clean Mo(110) surface, N atom (bonded to H, C and Si, and to Mo of the surface; one of 2 alike) of intact adsorbed SiH2(NHtBu)2, coverage 0.65 per nm²
functional: PBEsol ΔSCF on r2SCAN+rVV10 geometries
remark: its lab check passed, but had no case like this; at best metastable, as a reacted form is lower
binding energy of the N 1s photoemission line (zero at the Fermi level, calibrated using one measured line): 398.87 eV

β-phase Si3N4(0001) at coverages of 6.0 NH2 nm⁻² and 6.0 NH nm⁻², reaction Si-N-H* + Ti(NMe2)4 → Si-N-Ti(NMe2)3* + HNMe2 (next cycle's ligand exchange; following N-H* + SiCl4 → N-SiCl3* + HCl and then N-SiCl3* + NH3 → N-SiCl2(NH2)* + HCl and then N-SiCl2(NH2)* + NH3 → N-SiCl(NH2)2* + HCl and then N-SiCl(NH2)2* + NH3 → N-Si(NH2)3* + HCl; the grafted Si is bonded to one NH of the surface), 1.50 nm² cell
functional: rev-vdW-DF2//r2SCAN+rVV10
remark: not checked against measurements
energy of adsorption of the unreacted species (exothermic taken as negative): -0.62 eV
reaction energy after byproduct desorption, relative to the separated reactants: -0.43 eV
energy of reaction with all products still adsorbed, relative to the isolated reactants: -0.24 eV

aqueous-phase hydrolysis of the Si-N linkage by H3O⁺ in the SiF3-NHBH2 cluster representing SiBN, 3 further explicit waters, etchant at 1 mol/L, associative path
functional: ωB97M-V/SMD//B3LYP-D4
remark: this method missed its lab check; probably too high, as the hydronium must stay beside the bond; ωB97M-V's Si-N barriers are far below those from measured etch rates
gas-phase ΔE_el part of the activation Gibbs energy at 25 °C: 136.7 kJ mol⁻¹
continuum solvation component of the Gibbs free energy barrier at 25 °C: -115.7 kJ mol⁻¹
ΔZPVE term in ΔG‡ (25 °C): 12.3 kJ mol⁻¹
thermal correction to ΔH‡ at 25 °C (ZPE not included): -2.7 kJ mol⁻¹
entropic barrier −TΔS‡ at 25 °C: 57.7 kJ mol⁻¹

Me3SiNMe2/Ag(111) (clean surface), coverage 0.87 per nm², intact
functional: r2SCAN+rVV10
distortion energy of the surface on adsorption: 0.05 eV
E_def(adsorbate): 0.10 eV
interaction energy between the distorted adsorbate and distorted surface: -1.02 eV
E_c^nl contribution to E_ads: -0.57 eV

hexagonal lanthanum sesquioxide, Sn substitutional on La (SnLa), net spin 1 μB at charge 0 and 0 μB at charge -1
functional: HISS
remark: one charge is never the lowest (negative U); such values missed their lab check
vertical emission energy for radiative electron capture at charge state 0: 1.19 eV
vertical photoionization energy for electron emission from charge state -1: 3.99 eV

surface-hydroxylated m-ZrO2(-111) (4.5 OH_br/nm²), surface Zr atom (bonded to 6 O, and to Cl of the adsorbate; 1.7 Å below the adsorbate-free surface's top heavy atom; one of 2 alike) beside intact adsorbed SiCl4, coverage 0.75 per nm²
functional: PBEsol ΔSCF on r2SCAN+rVV10 geometries
remark: its lab check passed, but had no case like this; partly dissociated, with a bond stretched by over 18%; its calibration, in a metal, may not carry over; a bond of the surface opens; less sure for a transition metal in a compound
Zr 3d5/2 core ionization energy (relative to the vacuum level of the surface with no adsorbate, calibrated using one experimental peak): 185.95 eV

gaseous Te(tBu)2, name: bis(tert-butyl)tellurium
functional: binary-encounter-Bethe (BEB) theory on G0W0 levels//ωB97X-D3(BJ)
remark: not checked against measurements
electron-impact TICS at 50 eV: 29.1 Å²
electron-impact TICS at 70 eV: 29.9 Å²
electron-impact TICS at 100 eV: 28.5 Å²
electron-impact TICS at 200 eV: 21.8 Å²
electron-impact TICS at 500 eV: 12.5 Å²
electron-impact TICS at 1000 eV: 7.46 Å²

zinc-blende gallium monoarsenide (F-43m, #216), O substitutional on As complexed with a Te substitutional on As (OAs–TeAs), charge +1, spin 1/2, about C1 symmetry, nucleus: Ga with 4 As at 2.45 Å, 4.05 Å from the atom with the most spin, the higher in isotropic coupling's size of 2 such
functional: r2SCAN on HSE06 geometries
remark: this charge is never the stable one; the isotropic part lacks core polarization; in a test radical the isotropic part was over 25% off the all-electron value
isotropic hyperfine parameter a(⁶⁹Ga): 122 MHz
anisotropic part (A∥ − a_iso)/2 of the ⁶⁹Ga hyperfine interaction: 5.94 MHz

orthorhombic intermetallic ZrAl (Cmcm, #63), anti-site disordering, long-range order parameter 0.00, where 1 is ordered and 0 random
functional: DFT-PBEsol
remark: the lattice partly rebuilt itself on relaxing; a cell changed shape, which a film might not allow
RMS atomic displacement from lattice sites: 0.72 Å
maximum principal strain across cells, referenced to the volume-matched perfect crystal, with an uncertainty of up to 2 percentage points: 14.4 %

(Sc, W) co-doped monoclinic HfO2 (P21/c) with 12.5% Sc and 6.25% W on the cation sites, stress-free, one quasi-random Hf26Sc4W2O64 cell
functional: DFT-PBEsol
remark: not checked against measurements
ΔE relative to the polar Pca2_1 phase: -68.8 meV per formula unit

c-diindium trioxide, Al substitutional on In complexed with a Mo substitutional on In (AlIn–MoIn), in its lowest form at each charge
functional: DD-r2SCAN
remark: the supercell may bias an open shell's anisotropy; not checked against measurements
minimum principal component of the elastic dipole tensor, charge state +2, Fermi level at the valence band maximum (positive for expansion): -17.5 eV
P_2 (principal elastic dipole components ordered P_1 ≤ P_2 ≤ P_3, positive = expansive), q = +2, E_F = E_VBM: -12.6 eV
P_max(q = +2, E_F = E_VBM), largest eigenvalue of the elastic dipole tensor (positive = expansion): -10.9 eV

cubic elemental rhodium (Fm-3m, #225), (111) cleavage through a layer of substitutional Co on Rh sites, 4.0 Co per nm² or 1 per 4 primitive cells of the plane, neutral cell, cut between atomic planes 2.19 Å apart
functional: DFT-r2SCAN
remark: not checked against measurements; r2SCAN probably overstates the clean faces' magnetism
energy per unit cross-sectional area to cleave into two relaxed surfaces: 4.49 J/m²

rutile TiO2 (P42/mnm), Tc on Ti's site, net spin 2 μB at charge +1 and 3 μB at charge 0
functional: DD-r2SCAN
remark: depends on the cell's size; the host also self-traps holes; such values missed their lab check
spectral width of the emission at T = 0 K (h⁺ capture, initial q = 0): 0.42 eV

HfSiO4 (I41/amd), P on Si's site next to Si on Hf's site, in its lowest form at each charge
functional: DFT-HSE06
remark: the supercell may bias an open shell's anisotropy; a charge isn't stable at this strain; not checked against measurements
change in defect formation energy at -2% biaxial strain in the (001) plane for charge state 0: -234 meV

clean Cu2O(111), Si atom (in C8H21N2Si; bonded to H and 2 N, and to O and Cu of the surface) of reacted SiH2(NEt2)2 (split into C8H21N2Si (on Cu and O) and H (on Cu)), coverage 0.81 per nm²
functional: r2SCAN on r2SCAN+rVV10 geometries
remark: another termination may be more stable; the surface is metastable, as it has a lower form; includes a rearrangement of the slab; other products may be lower
ground-state Bader charge of Si: 2.97 e
Bader charge on Si in the core-hole state, including the charge of the hole: 2.64 e
adsorbate Bader electron gain in the core-hole state (overstates charge transfer): 0.43

hydroxylated α-Al2O3(0001), with 15.3 bridging OH per nm², reaction O-H* + Cu(acac)2 → O-Cu(acac)* + Hacac (first ligand exchange), 1.37 nm² cell
functional: ωB97M-V//r2SCAN+rVV10
remark: r2SCAN+rVV10 missed its lab check on barriers; a lower path may exist; the saddle may be that of another motion
forward reaction barrier from the adsorbed state: 1.51 eV
E_TS relative to separated reactants: -0.49 eV
energy barrier of the reverse surface reaction, from adsorbed products: 0.28 eV
overall activation energy, largest rise from any state to a later one, with desorption included: 2.34 eV

a-InGaZnO4 at a low density of 5.53 g/cm³, Ga atom (bonded to 5 O; to 4 O without the defect; 3.55 Å from the defect) at an O vacancy holding one H (charge -1; as H on metal; the missing O was bonded to 3 In and 1 Zn; nearest metals Zn at 2.1 Å, In at 2.3 Å, In at 2.5 Å, In at 2.5 Å and In at 2.8 Å)
functional: DFT-r2SCAN
remark: not checked against measurements; a learned potential made the glass; it may ionize in a larger cell; metals trap two of the electrons, and in HSE06 such forms are almost never as stable as charge +1; without the cell's charged background, about 0.2 eV higher per unit of positive charge; with the core hole its sign may differ
initial-state chemical shift of the Ga 1s binding energy from its mean in the defect-free film: -0.13 eV
Ga 1s BE shift (initial state only, same atom, defective minus pristine): -0.38 eV

HfO2 on InGa3Zn2O8 (both amorphous), added F atom (bonded to 1 Zn at 2.16 Å and 2 Hf at 2.25 to 2.50 Å; at the interface) at an O vacancy with added 2 F (charge 0; 0.2 Å into the amorphous HfO2 from the interface) in a stack
functional: r2SCAN ΔSCF on HSE06 geometries
remark: atoms' shifts narrowly missed their lab check; one small model of the interface; includes a wider rearrangement of the stack; a lower structure may be missing
core-level F 1s binding energy (on a scale that puts the mean O 1s line of the amorphous HfO2 at 531 eV, calibrated to one measured line of each element): 685.32 eV

one Ne atom on free-standing pristine monolayer InSe, in its physisorption well
functional: HSE06-D3(BJ) on r2SCAN+rVV10 geometries
calculated Γ-point band gap (64-atom sheet supercell): 2.51 eV

elemental silicon-I, substitutional B complexed with substitutional Se (BSi–SeSi), net spin 0 μB at charge +1 and 1 μB at charge 0
functional: HISS
remark: such values missed their lab check
PL FWHM (0 K, electron capture, initial charge +1): 0.06 eV
spectral width of the emission at T = 0 K (h⁺ capture, initial q = 0): 0.07 eV

otherwise H-passivated 4H-SiC(0001), reaction H(g) + SiH2Cl* → SiH2* + HCl(g) (abstraction by a radical) at a surface Si atom, a neighbouring Si bears H, 0.98 nm² cell
functional: ωB97M-V//r2SCAN+rVV10 with a CCSD(T) cluster correction
remark: not checked against measurements
precursor-state adsorption energy before reaction (negative = bound): 0.00 eV
net reaction energy including product desorption, from separated reactants to separated products: -0.15 eV
E(adsorbed products) − E(separated reactants), before desorption: -0.28 eV
ΔE_des of the gaseous product: 0.12 eV

BSG dielectric containing four boron atoms per 15 silicon atoms (represented by Si30B8O72), reaction Si-O + HCl → Si-Cl + H-O of one molecule with one Si-O bond, at one 1.62 Å bond picked for a low transition state, with the attacked Si bonded to 4 O, and the leaving O to 2 Si at an angle of 127° to the bond
functional: PBE0-D3(BJ) on r2SCAN+rVV10 geometries
remark: barely checked against measurements; the glass is a bond-switching model; probably about 0.2 eV too low, to judge by coupled cluster on molecules
ΔE‡ (relative to the separated gas molecule and glass): 0.83 eV
activation energy E_a from the lowest-energy pre-reaction state at the bond: 1.26 eV

α-cristobalite SiO2(101) slab with 4.9 single Si–OH groups per square nanometer of surface, reaction In-O-H* + TiCl4 → In-O-TiCl3* + HCl (next cycle's ligand exchange; following O-H* + InMe3 → O-InMe2* + CH4 and then O-InMe2* + H2O → O-InMe(OH)* + CH4 and then O-InMe(OH)* + H2O → O-In(OH)2* + CH4; the grafted In is bonded to one O and one OH of the surface), 1.63 nm² cell
functional: RPBE//r2SCAN+rVV10
remark: r2SCAN+rVV10 missed its lab check on barriers; a lower path may exist; other bonds change too; the starting surface has a lower form
barrier height ΔE‡ referenced to the adsorbed reactant state: 0.73 eV
TS energy relative to isolated reactants: 0.30 eV
reverse energy barrier from the product state before desorption: 0.44 eV

wurtzite gallium mononitride, Cd substitutional on Ga complexed with a Zn substitutional on Ga (CdGa–ZnGa), charge -1, spin 1/2, about C1 symmetry, nucleus: Zn with 4 N at 2.00 to 2.02 Å, part of the defect, 2.01 Å from the atom with the most spin
functional: DFT-HSE06
C_Q(⁶⁷Zn): 16.9 MHz
quadrupole asymmetry parameter: 0.56
net spin within the atom's Voronoi cell: 0.024 electrons
PAW-sphere s spin population of the atom: -0.007 electrons
local p-channel spin population (PAW-sphere projection): 0.003 electrons
d contribution to the site's PAW-sphere spin magnetisation: 0.032 electrons

subsurface F interstitial at the Ir(211) stepped surface, 1.4 F atoms/nm², most stable site up to 2.15 Å deep
functional: rev-vdW-DF2
remark: a host atom moved far off its site; metastable, as a structure with a displaced host atom lies lower
F height above the topmost atoms of the clean surface: -1.97 Å
nearest F–Ir separation: 2.06 Å
Bader charge on F: -0.61 e

bare, unpassivated amorphous HfO2, O atom (in C2H3O2; bonded to C; accepting an H bond from O) of reacted acetic acid (split into C2H3O2 (on Hf) and H (on O)), coverage 0.84 per nm²
functional: PBEsol ΔSCF on r2SCAN+rVV10 geometries
remark: its lab check passed, but had no case like this; one small patch, and a learned potential made the glass; other products may be lower
O 1s core ionization energy (relative to the vacuum level of the surface with no adsorbate, calibrated using one experimental peak): 537.04 eV
XPS chemical shift of O 1s from the substrate component: 1.27 eV

interstitial C near the interface between nitrided SiO2 and the (11-20) face of 4H-SiC, 5.3 Å into the amorphous SiO2 from interface 2, bonded to 1 O + 1 Si at charge +2, bonded to 1 O + 2 Si at charge -1, Fermi level at the VBM of 4H-SiC, against graphite
functional: HISS
remark: one site in one model; includes a wider rearrangement of the stack; not checked against measurements
formation energy of the defect with charge q = +2: 3.72 eV
formation energy of the defect with charge q = +1: 4.45 eV
formation energy of the defect with charge q = 0: 4.53 eV
formation energy of the defect with charge q = -1: 8.27 eV

reaction of adsorbed TiF4 with adsorbed Si to form adsorbed TiF3 and adsorbed SiF on Si/Ti-terminated Ti5Si3(0001)
functional: r2SCAN+rVV10//rev-vdW-DF2
remark: the same calculation in rev-vdW-DF2 missed its lab check; run without spin, with rev-vdW-DF2's change with spin added; the program warned about an electronic state; a lower path, on which other bonds change too, may exist
barrier height from the separately adsorbed reactants: 1.54 eV

amorphous In-Zn oxide (In:Zn = 1:1), Zn atom (bonded to 4 O; 3.24 Å from the defect) at an O vacancy holding two H (charge 0; as two H on metals; the missing O was bonded to 3 In and 1 Zn; nearest metals Zn at 1.9 Å, In at 2.1 Å, In at 2.2 Å, In at 2.8 Å and In at 3.0 Å)
functional: DFT-r2SCAN
remark: not checked against measurements; a learned potential made the glass; with the core hole its sign may differ
initial-state chemical shift of the Zn 1s binding energy from its mean in the defect-free film: 0.26 eV
Zn 1s BE shift (initial state only, same atom, defective minus pristine): 0.05 eV

RuAl(110) surface carrying 1.0 Br atoms per nm² on its terrace, etch step *RuBr + *Br → RuBr2(g) (the Ru is an adatom, and takes Br from the terrace), 1.00 nm² cell
functional: r2SCAN+rVV10
remark: r2SCAN+rVV10's magnetism here may be an artefact
zero-point vibrational energy correction to the activation barrier: 0.00 eV

N replacing O near the interface of an amorphous Al2O3 layer on amorphous In3GaZn2O8, 6.9 Å into the amorphous In3GaZn2O8 from interface 1, at a site bonded to 1 Ga + 1 In + 2 Zn
functional: DFT-HSE06
remark: one site in one model
spin-only total magnetic moment of the supercell, charge state +1: 0.00 μ_B
shortest bond distance from the N atom, to a neighbouring O, charge state +1: 1.472 Å
IAO charge of the N atom, charge state +1: -0.88 e

non-crystalline In-Ga oxide of metal composition In:Ga = 2:1, O atom (bonded to 3 In and 1 Ga; 3.21 Å from the defect) at an O vacancy holding one H (charge +1; as H on metal; the missing O was bonded to 2 In and 2 Ga; nearest metals Ga at 2.0 Å, In at 2.0 Å, In at 2.2 Å, Ga at 2.5 Å and Ga at 3.7 Å)
functional: DFT-r2SCAN
remark: not checked against measurements; a learned potential made the glass; without the cell's charged background, about 0.2 eV higher per unit of positive charge; with the core hole its sign may differ
initial-state chemical shift of the O 1s binding energy from its mean in the defect-free film: 0.70 eV
O 1s BE shift (initial state only, same atom, defective minus pristine): 0.19 eV